Computed values

CuNi (P4/mmm, No. 123), (110) facet, 7.0 Å thick layer by MEAM (force field) -> specific surface energy 1.61 J/m2
RuCuAl4 (R-3m, No. 166), (11-20) facet, 6.1 Å thick layer by PBE (remark: doubtful: it includes the strain energy of another functional's geometry) -> specific surface energy 1.48 J/m2
Ca2N (R-3m, No. 166), (11-20) facet, 8.9 Å thick layer by PBE -> specific surface energy 1.02 J/m2
wurtzite BN, (10-10) facet, 6.6 Å thick layer by LDA (remark: doubtful: it includes the strain energy of another functional's geometry) -> specific surface energy 0.68 J/m2
ZnSiCS (R3m, No. 160), (11-20) facet, 4.9 Å thick layer by PET-OMat-S (machine-learned potential) -> specific surface energy 0.99 J/m2
MnNiP (Pnma, No. 62), (010) facet, 6.9 Å thick layer by PBE -> specific surface energy 1.69 J/m2
ZrTiO4 (C2/m, No. 12), (100) facet, 10.1 Å thick layer by PBE+U (remark: doubtful: it includes the strain energy of another functional's geometry) -> specific surface energy 1.12 J/m2
Ru3Ga (P63/mmc, No. 194), (0001) facet, 10.8 Å thick layer by optB88-vdW (remark: doubtful: it includes the strain energy of another functional's geometry) -> specific surface energy 1.71 J/m2